First-principles data

LDA gives a Cd substitutional on Sn (site 1 of 8) in trigonal AuCuSn2 (P3m1) (1 of 24 replaced) (remark: doubtful: it includes the strain energy of another functional's geometry) a substitution energy of 0.30 eV.
BEEF-vdW predicts that the (010) surface plane of orthorhombic Ru2Si (Pnma) (film thickness 8.0 Å) (remark: doubtful: it includes the strain energy of another functional's geometry) has a surface energy of 2.26 J/m².